Calculated properties

Compound, Symmetry, Case, Method, Result
monoclinic Sn₂Ir₂SeS, Pc, 2 + 2 superlattice, HSE06 hybrid DFT, mean distance from Se to its 4 nearest neighbours 2.511 Å; mean distance from S to its 4 nearest neighbours 2.450 Å
orthorhombic NiMnSeS, Pmm2, 1 + 1 superlattice, r2SCAN+rVV10, mean distance from Se to its 4 nearest neighbours 2.318 Å
monoclinic La₂Se₃, P2₁/m, -, DFT (PBEsol), mean distance from Se to its 4 nearest neighbours 3.028 Å
monoclinic GaHg₂CuSe₂S₂, Cm, 2 + 2 superlattice, r2SCAN meta-GGA, mean distance from Se to its 4 nearest neighbours 2.549 Å; mean distance from S to its 4 nearest neighbours 2.446 Å
orthorhombic ZnMg₃Se₂S₂, Cmm2, 1 + 1 superlattice, HSE06 hybrid DFT, mean distance from Se to its 4 nearest neighbours 2.529 Å
monoclinic Au₂Li₂SeS, C2/m, 2 + 2 superlattice, HSE06 hybrid DFT, mean distance from Se to its 4 nearest neighbours 2.459 Å; mean distance from S to its 4 nearest neighbours 2.390 Å